## cobalt dioxide [#12], at 600 K
r2SCAN+U+rVV10 results
phonon thermal conductivity: 61 W/(m K)
lattice thermal conductivity without isotope scattering: 61 W/(m K)
lattice thermal conductivity at a grain size of 100 nm: 40 W/(m K)
phonon thermal diffusivity D_ph: 16 mm²/s
isochoric heat capacity Cv: 3.74 MJ/(m³ K)
heat-capacity-weighted anharmonic linewidth-to-frequency ratio in percent: 0.71

## CaCu2S2 [P-3m1], holes
HSE06 + SOC results
absolute Seebeck coefficient S(T = 300 K) at doping level N = 1e+18 cm⁻³: 544 μV/K
absolute Seebeck coefficient S(T = 300 K) at doping level N = 1e+19 cm⁻³: 349 μV/K
absolute Seebeck coefficient S(T = 300 K) at doping level N = 1e+20 cm⁻³: 181 μV/K
absolute Seebeck coefficient S(T = 300 K) at doping level N = 1e+21 cm⁻³: 60 μV/K

## Nd2CoPtO6 [P21/c], at 300 K
r2SCAN+U results
phonon thermal conductivity: 5.5 W/(m K)
lattice thermal conductivity without isotope scattering: 5.6 W/(m K)
lattice thermal conductivity at a grain size of 100 nm: 3.6 W/(m K)
phonon thermal diffusivity D_ph: 2.0 mm²/s
isochoric heat capacity Cv: 2.71 MJ/(m³ K)
heat-capacity-weighted anharmonic linewidth-to-frequency ratio in percent: 2.1

## Ba3Lu4O9 [R3]
r²SCAN results
electron–LO-phonon coupling constant α_e: 2.81
E_b (electron polaron): 134 meV
m*_pol (electron): 0.95 mₑ
valence-band Fröhlich constant: 5.64
average ħω_LO: 46 meV